First-principles data

rev-vdW-DF2//PBE0-D3(BJ) predicts that the gas-phase reaction SiH3OC(CF3)(CHC(CF3)(O)) → Hhfac + SiH2 (Hhfac: hexafluoroacetylacetone (enol)) (remark: not checked against measurements) has a heat of reaction, ΔH, at 298 K of 261.9 kJ mol⁻¹. PBE0-D3(BJ)//ωB97X-D3(BJ) predicts that the gas-phase reaction Ru(chd)(CO)2 + C6H5OH → RuH(OC6H5)(chd)(CO)2 (second reactant: a molecular model of a phenolic hydroxyl; surface modeled: an oxidised carbon mask, or a resist; chd: 1,3-cyclohexadiene) (remark: not checked against measurements) has a reaction enthalpy ΔH_r (298 K) of -12.3 kJ mol⁻¹. CCSD(T)//PBE0-D3(BJ) gives the gas-phase reaction SnH3(SiMe3) → SnH2 + SiHMe3 (remark: not checked against measurements) a ΔrH(298 K) of 92.6 kJ mol⁻¹. r²SCAN-D4//PBE0-D3(BJ) gives the gas-phase reaction SiH2(NEt2)2 → SiH(NEt2) + HNEt2 (remark: not checked against measurements) a ΔrH(298 K) of 212.5 kJ mol⁻¹.